Computed values

formula & space group & functional & remark & result \\
\hline
boron oxide (B$_2$O$_3$) & No. 220 & DFT-r2SCAN & without LO-TO splitting & top optical phonon 1380 cm⁻¹ \\
yttrium tantalate (YTaO$_4$) & No. 36 & r²SCAN, of the electrons alone, at long wavelengths & - & refractive index 2.103; birefringence 0.066 \\